crystal  case  theory  remark  pre-reaction complex (PRC) formation energy from the free gas molecule and the empty glass host [eV]
glassy GeSe  reaction Ge-Ge + NH3 → Ge-NH2 + H-Ge of one molecule with one Ge-Ge bond, at one 2.47 Å bond picked as typical, with the attacked Ge bonded to 2 Se and 2 Ge, and the leaving Ge to 2 Se and 2 Ge at angles of 91°, 102° and 151° to the bond  r2SCAN+rVV10  not checked against measurements; a learned potential made the glass  -0.05
amorphous GeSe2  reaction Ge-Se + HCl → Ge-Cl + H-Se of one molecule with one Ge-Se bond, at one 2.38 Å bond picked as typical, with the attacked Ge bonded to 4 Se, and the leaving Se to 2 Ge at an angle of 80° to the bond  rev-vdW-DF2 on r2SCAN+rVV10 geometries  not checked against measurements; a learned potential made the glass  -0.44
hydrogenated amorphous silicon (a-Si:H) containing 10% hydrogen (H$_{12}$Si$_{108}$ supercell)  reaction Si-Si + HCl → Si-Cl + H-Si of one molecule with one Si-Si bond, at one 2.33 Å bond picked for a low transition state, with the attacked Si bonded to 4 Si, and the leaving Si to 4 Si at angles of 89°, 111° and 134° to the bond  r2SCAN+rVV10  not checked against measurements; a learned potential made the glass; some cells of the glass have a lower form  -0.40
glassy As$_{2}$Se$_{3}$  reaction Se-Se + H2 → Se-H + H-Se of one molecule with one Se-Se bond, at one 2.37 Å bond picked for a low product, with the attacked Se bonded to 1 Se and 1 As, and the leaving Se to 1 Se and 1 As at an angle of 97° to the bond  PBE0-D3(BJ) on r2SCAN+rVV10 geometries  not checked against measurements; a learned potential made the glass  0.10